Calculations on MoSSe (P-6m2) (+2% biaxial strain parallel to (0001)) with PET-OMAD-S+D3(BJ) (machine-learned potential) yield an energy relative to the unstrained cell of 11.00 meV/atom and a mean in-plane stress, positive in tension of 4.893 GPa.

Calculations on ordered In0.25Ga0.75Se (P3m1) with PBE+D3(BJ) yield a hole mass (harmonic mean over directions) of 0.172 m_e.

With DFT (PBEsol), we obtain for AlBP2 (P-4m2) a density of 2.638 g/cm³, a mean distance to the nearest neighbour of 2.110 Å, a lattice constant a of 3.469 Å, a lattice constant c of 5.217 Å and a mean distance from the Al site to its 4 nearest neighbours of 2.313 Å.

With DFT (PBEsol), we obtain for BeZnSe2 (R3m) a density of 4.910 g/cm³, a mean distance to the nearest neighbour of 2.279 Å, a lattice constant a of 3.810 Å, a lattice constant c of 18.75 Å and a mean distance from the Be site to its 4 nearest neighbours of 2.278 Å.

Calculations on ordered Zr0.125Ti0.875N (C2/m) (-0.5% biaxial strain parallel to (001)) with DFT (PBEsol) yield a longest distance from Zr to its first shell of neighbours of 2.184 Å and a strain normal to the (001) plane of 0.365 %.

With DFT (r2SCAN), we obtain for MnCoPt3Ni3 (P-4m2) (remark: doubtful: it includes the strain energy of another functional's geometry) a formation energy of -0.26 eV per atom.

Calculations on HfVO4 (Pmc2_1) with DFT (PBEsol) yield a net magnetic moment of 0.17 μB per atom.

With DFT (PBE), we obtain for MoC (P6_3/mmc) a density of states within about 0.2 eV of the Fermi level of 0.391 states/eV per atom.

With DFT (PBEsol), we obtain for Fe2Mn (I4/mmm) (under uniaxial strain of -3% in the [110] direction) (remark: doubtful) a lattice constant a of 2.414 Å, a lattice constant c of 10.69 Å, a density of 8.890 g/cm³, a mean distance to the nearest neighbour of 2.412 Å, a shortest distance from Fe to its first shell of neighbours of 2.412 Å and a longest distance from Fe to its first shell of neighbours of 2.551 Å.

Calculations on TiNi2Al (Fm-3m) with DFT (PBEsol) yield a volume of 12.4 Å³ per atom.

With DFT (PBEsol), we obtain for a sheet of SiV2MoO10 (+1.5% uniaxial strain in its plane, at right angles to a shortest lattice vector) a calculated smallest direct gap of 1.948 eV.

Calculations on Si3CGe2 (Imm2) (under uniaxial strain of +1% in the [010] direction) with GFN1-xTB (tight binding) yield a density of states within about 0.2 eV of the Fermi level of 0.054 states/eV per atom, an energy relative to the unstrained cell of 0.839 meV/atom and a uniaxial stress, positive in tension of 1.468 GPa.

With DFT (PBEsol), we obtain for TlGaPAs (P222_1) an energy relative to the Pmm2 order of -0.108 meV/atom.

With revPBE, we obtain for NbAs (I41md) (remark: doubtful: it includes the strain energy of another functional's geometry) a formation energy of -0.63 eV per atom.

Calculations on CuFe5Se6 (P-3m1) (under uniaxial strain of -3% in the [11-20] direction) with DFT (PBEsol) yield a mean distance to the nearest neighbour of 2.426 Å.

Calculations on Te (Pm-3m) with DFT (PBEsol) yield a density of states within about 0.2 eV of the Fermi level of 0.534 states/eV per atom and a mean Fermi velocity of 16.40 10⁵ m/s.